Q: What does DFT-r2SCAN give for a zinc substitutional on indium (Zn_In) in bixbyite In2O3 in #206 (In sublattice position coordinated by 6 O atoms, mean separation 2.19 Å, total spin magnetization 2 μB (charge state +1), 1 μB (charge state 0)) (remark: the same atoms are lower as another defect)?
A: The mass-weighted displacement ΔQ between the charge states (+1/0) is 1.02 amu^½ Å and the largest displacement of an atom between the charge states (+1/0) is 0.07 Å.

Task: estimate the DD-r2SCAN result for the chlorine–hydrogen complex (Cl_C–H_i) in 4H-SiC (h configuration on the C sublattice, M(q = 0) = 0 μ_B, M(q = -1) = 1 μ_B) (remark: depends on the cell's size).
Answer: mass-weighted displacement ΔQ between the charge states (0/-1) 1.52 amu^½ Å and largest displacement of an atom between the charge states (0/-1) 0.26 Å

Q: What does DFT-r2SCAN give for an yttrium substitutional on titanium (Y_Ti) in anatase (TiO2) (overall spin moment 1 μB when the defect charge is 0, 0 μB when it is -1) (remark: the same atoms are lower as another defect)?
A: The mass-weighted displacement ΔQ between the charge states (0/-1) is 2.66 amu^½ Å and the largest displacement of an atom between the charge states (0/-1) is 0.21 Å.

Task: estimate the DFT-HSE06 result for a strontium substitutional on lanthanum (Sr_La) in A-type La2O3 (overall spin moment 2 μB when the defect charge is +1, 1 μB when it is 0) (remark: the same atoms are lower as another defect).
Answer: mass-weighted displacement ΔQ between the charge states (+1/0) 3.88 amu^½ Å and largest displacement of an atom between the charge states (+1/0) 0.18 Å

Task: estimate the DFT-HSE06 result for a molybdenum substitutional on aluminum (Mo_Al) in 2H-AlN (overall spin moment 2 μB when the defect charge is +1, 1 μB when it is 0) (remark: the spin is unsure).
Answer: mass-weighted displacement ΔQ between the charge states (+1/0) 1.90 amu^½ Å and largest displacement of an atom between the charge states (+1/0) 0.17 Å

Q: What does HISS give for an aluminum substitutional on silicon (Al_Si) in zircon-type ZrSiO4 (overall spin moment 1 μB when the defect charge is 0, 0 μB when it is -1) (remark: the same atoms are lower as another defect)?
A: The mass-weighted displacement ΔQ between the charge states (0/-1) is 2.58 amu^½ Å and the largest displacement of an atom between the charge states (0/-1) is 0.20 Å.

Task: estimate the DFT-r2SCAN result for a vacant gallium site (Va_Ga) in zinc-blende GaP in #216 (overall spin moment 3 μB when the defect charge is 0, 2 μB when it is -1) (remark: the spin is unsure).
Answer: mass-weighted displacement ΔQ between the charge states (0/-1) 2.46 amu^½ Å and largest displacement of an atom between the charge states (0/-1) 0.21 Å

Task: estimate the DFT-r2SCAN result for the indium–indium complex (In_Si–In_Si) in diamond cubic Si (overall spin moment 0 μB when the defect charge is 0, 1 μB when it is -1).
Answer: mass-weighted displacement ΔQ between the charge states (0/-1) 1.82 amu^½ Å and largest displacement of an atom between the charge states (0/-1) 0.10 Å

Q: What does DD-r2SCAN give for vanadium (V, which isn't a vacancy) on Ti's site in tetragonal SrTiO3 in I4/mcm (net spin 0 μB at charge +1 and 1 μB at charge 0) (remark: depends on the cell's size; may include a distortion of the host itself)?
A: The mass-weighted displacement ΔQ between the charge states (+1/0) is 2.45 amu^½ Å and the largest displacement of an atom between the charge states (+1/0) is 0.17 Å.

Task: estimate the HISS result for a manganese substitutional on boron (Mn_B) in zinc-blende BN (overall spin moment 2 μB when the defect charge is +2, 1 μB when it is +1).
Answer: mass-weighted displacement ΔQ between the charge states (+2/+1) 0.40 amu^½ Å and largest displacement of an atom between the charge states (+2/+1) 0.03 Å

Q: What does DFT-HSE06 give for a vanadium substitutional on germanium in rutile GeO2 (overall spin moment 1 μB when the defect charge is 0, 2 μB when it is -1)?
A: The mass-weighted displacement ΔQ between the charge states (0/-1) is 0.87 amu^½ Å and the largest displacement of an atom between the charge states (0/-1) is 0.06 Å.

Task: estimate the DFT-HSE06 result for interstitial F near the a-HfO2/a-In3GaZn2O8 interface (host a-HfO2, depth from interface 2: 0.6 Å, bonded neighbors: 1 Hf at q = +1, 2 Hf at q = -1) (remark: one site in one model; a metastable level; includes a wider rearrangement of the stack; involves a charge at which the stack's own anions bond to each other; not converged with the cell's size; this method missed its lab check; includes rebonding).
Answer: mass-weighted displacement ΔQ between the charge states (+1/0) 18.1 amu^½ Å

Task: estimate the DFT-HSE06 result for the magnesium–vacancy complex (Mg_Zn–Va_In) in monoclinic InGaZnO4 in #10 (cation-ordered structure, In site coordinated by 6 O, average distance 2.19 Å, total magnetic moment 1 μB for q = -2 and 0 μB for q = -3) (remark: the same atoms are lower as another defect; the pair isn't bound at some charges).
Answer: mass-weighted displacement ΔQ between the charge states (-2/-3) 2.91 amu^½ Å and largest displacement of an atom between the charge states (-2/-3) 0.16 Å

Q: What does DFT-HSE06 give for the boron–copper complex (B_Si–Cu_i) in low quartz (SiO2) (spin magnetic moments of 1 and 0 μB in charge states -1 and -2, respectively, metastable in charge state -2) (remark: one charge is never the lowest (negative U))?
A: The mass-weighted displacement ΔQ between the charge states (-1/-2) is 2.62 amu^½ Å and the largest displacement of an atom between the charge states (-1/-2) is 0.26 Å.

Task: estimate the DFT-HSE06 result for an O vacancy near the interface of amorphous Al2O3 on β-Ga2O3(-201) (3.7 Å into the amorphous Al2O3 from interface 1, at a site bonded to 3 Al) (remark: one site in one model; one charge is only metastable; a lower structure may be missing; this method missed its lab check; includes rebonding).
Answer: mass-weighted displacement ΔQ between the charge states (+2/0) 11.9 amu^½ Å

Task: estimate the HISS result for the sulfur–vacancy complex (S_O–Va_O) in β-Ga2O3 in #12 (3-fold Ga-coordinated O site (mean distance 1.91 Å) and 3-fold Ga-coordinated O site (mean distance 1.87 Å), total magnetic moment 1 μB for q = +1 and 0 μB for q = 0, metastable configuration for q = +1) (remark: one charge is never the lowest (negative U)).
Answer: mass-weighted displacement ΔQ between the charge states (+1/0) 3.68 amu^½ Å and largest displacement of an atom between the charge states (+1/0) 0.30 Å